DFT results

Zn5OSe4 [I-4m2] / DFT-HSE06 (remark: without LO-TO splitting) / highest phonon wavenumber at q = 0 (without LO–TO splitting) 368 cm-1
CrGeS2 [R-3m], at the lattice parameters of CrSnS2 / MACE-MPA-0 (machine-learned potential) (remark: without LO-TO splitting) / highest phonon wavenumber at q = 0 (without LO–TO splitting) 303 cm-1
Pd5Pb [R32] / DFT-r2SCAN (remark: without LO-TO splitting) / highest phonon wavenumber at q = 0 (without LO–TO splitting) 187 cm-1
IrPt5Ni3 [P31m] / PET-OMat-S (machine-learned potential) (remark: without LO-TO splitting) / highest phonon wavenumber at q = 0 (without LO–TO splitting) 248 cm-1
Mo2RhNi [Pmmm] / DFT-PBEsol (remark: without LO-TO splitting) / highest phonon wavenumber at q = 0 (without LO–TO splitting) 246 cm-1
V5Ge [Cmmm], at 10 GPa / DFT-HSE06 (remark: without LO-TO splitting) / highest phonon wavenumber at q = 0 (without LO–TO splitting) 370 cm-1
two-layer pseudowollastonite (monocalcium silicate) / DFT-r2SCAN (remark: without LO-TO splitting) / highest phonon wavenumber at q = 0 (without LO–TO splitting) 1172 cm-1
ScBrI2 [C2/m], at 1.5 GPa / DFT (LDA) (remark: without LO-TO splitting) / highest phonon wavenumber at q = 0 (without LO–TO splitting) 282 cm-1
NiCu3Ag2 [P-3m1], +2% [0001] uniaxial strain, lateral dimensions fixed / EAM (force field) (remark: without LO-TO splitting) / highest phonon wavenumber at q = 0 (without LO–TO splitting) 246 cm-1
TaNb4VC3 [P3m1] / PET-OMat-S (machine-learned potential) (remark: without LO-TO splitting) / highest phonon wavenumber at q = 0 (without LO–TO splitting) 631 cm-1
InAlS2 [C2/c] / DFT-r2SCAN (remark: without LO-TO splitting) / highest phonon wavenumber at q = 0 (without LO–TO splitting) 507 cm-1
Li5NBr2 [Immm], sheared by +1.12% between the [010] and [100] axes / DFT-PBEsol (remark: without LO-TO splitting) / highest phonon wavenumber at q = 0 (without LO–TO splitting) 661 cm-1
MnCo [P-6m2] / DFT-r2SCAN (remark: without LO-TO splitting) / highest phonon wavenumber at q = 0 (without LO–TO splitting) 318 cm-1
KAlS2 [I-4m2] / DFT-PBEsol (remark: without LO-TO splitting) / highest phonon wavenumber at q = 0 (without LO–TO splitting) 491 cm-1
yttrium orthoniobate [I41/amd] / DFT-PBEsol (remark: without LO-TO splitting) / highest phonon wavenumber at q = 0 (without LO–TO splitting) 896 cm-1; vs expt.: YNbO4 (M fergusonite (monoclinic), C2/c): highest zone-centre phonon 832 cm⁻¹ (Raman-active modes only, Raman spectroscopy)
Al2B3N5 [I-4m2], under 2 GPa pressure / DFT-r2SCAN (remark: without LO-TO splitting) / highest phonon wavenumber at q = 0 (without LO–TO splitting) 1150 cm-1
Zn6S5Te [Cm], +1% [010] uniaxial strain / Stillinger-Weber (force field) (remark: without LO-TO splitting) / highest phonon wavenumber at q = 0 (without LO–TO splitting) 455 cm-1
CoI3 [R-3], under 3 GPa pressure / vdW-DF-cx (remark: without LO-TO splitting) / highest phonon wavenumber at q = 0 (without LO–TO splitting) 250 cm-1
LiSbTe2 [P4mm] / BEEF-vdW (remark: without LO-TO splitting) / highest phonon wavenumber at q = 0 (without LO–TO splitting) 300 cm-1
AgH4WNS4 [I-4] / vdW-DF2 (remark: without LO-TO splitting) / highest phonon wavenumber at q = 0 (without LO–TO splitting) 3185 cm-1
Cs2KPdCl5F [Cm], at the lattice parameters of Rb2KPdCl5F / SevenNet-l3i5 (machine-learned potential) (remark: without LO-TO splitting) / highest phonon wavenumber at q = 0 (without LO–TO splitting) 432 cm-1
SrPb5Te6 [C2/m] / DFT-r2SCAN (remark: without LO-TO splitting) / highest phonon wavenumber at q = 0 (without LO–TO splitting) 123 cm-1
HfV2O7 [Pa-3] / DFT-PBEsol (remark: without LO-TO splitting) / highest phonon wavenumber at q = 0 (without LO–TO splitting) 1039 cm-1
RbNa2Sc3S6 [Cm] / PET-OMAD-S (machine-learned potential) (remark: without LO-TO splitting) / highest phonon wavenumber at q = 0 (without LO–TO splitting) 341 cm-1
CdMg4Se4Te [Imm2] / DFT-PBEsol (remark: without LO-TO splitting) / highest phonon wavenumber at q = 0 (without LO–TO splitting) 310 cm-1
Cd2Hg2SeTe3 [Pmm2] / Stillinger-Weber (force field) (remark: without LO-TO splitting) / highest phonon wavenumber at q = 0 (without LO–TO splitting) 228 cm-1
Ba2RuTlO6 [Fm-3m], on the lattice of Ba2RuAlO6 / DFT-r2SCAN (remark: without LO-TO splitting) / highest phonon wavenumber at q = 0 (without LO–TO splitting) 953 cm-1
LaEuPd6Au4 [Immm] / DFT-r2SCAN (remark: without LO-TO splitting) / highest phonon wavenumber at q = 0 (without LO–TO splitting) 234 cm-1
ScGa4AlSb6 [P3m1] / DFT-PBEsol (remark: without LO-TO splitting) / highest phonon wavenumber at q = 0 (without LO–TO splitting) 314 cm-1
Mg4SSeTe2 [R3m] / MACE-MPA-0 (machine-learned potential) (remark: without LO-TO splitting) / highest phonon wavenumber at q = 0 (without LO–TO splitting) 342 cm-1
Pb2CdSnSe4 [R3m], +1.6% uniaxial strain along [0001] / DFT-HSE06 (remark: without LO-TO splitting) / highest phonon wavenumber at q = 0 (without LO–TO splitting) 162 cm-1
GaAlAsSb [P3m1], under 8 GPa pressure / DFT-PBEsol (remark: without LO-TO splitting) / highest phonon wavenumber at q = 0 (without LO–TO splitting) 376 cm-1